Computed values

compound, space group, functional, mean interband ε2 from 800 to 2500 nm
Er3Ag3Ga8, Immm, r²SCAN, 39
Ga2Ta3Hf, Fmm2, r²SCAN, 29
Pd7ZnBi2As2, C2/m, r²SCAN, 52
IrRu2Sc3, P-3m1, r²SCAN, 8.0
Rh3TiGe2, P63/mmc, r²SCAN, 25
Ti4SiP, P4/mcc, r²SCAN, 36
Au4Cu15Ge, P4/mmm, r²SCAN, 27
Ta2Rh3Pd3, Pmmm, r²SCAN, 28